formula, symmetry, case, theory, result
Sr2SeSO2, "Cc, #9", +3% biaxial strain in the (001) plane, GLLB-SC, CBM effective mass 0.74 mₑ
Sn2GeSeTe2, P-3m1, "+1.6% biaxial strain in the (0001) plane, other dimensions held", DFT (PBE), calculated energy band gap 0.0 eV
SrSnO3, Imma, "+1.5% biaxial strain in the (001) plane, other dimensions held", rigid-ion Morse (force field), ΔE vs. the undeformed cell 6.299 meV/atom; average of the two in-plane principal stresses (tension taken as positive) 4.868 GPa
Ti2HfSr3O9, "P4/mmm, #123", +2.4% uniaxial strain along [001], DFT (PBEsol), V/N 13 A^3/atom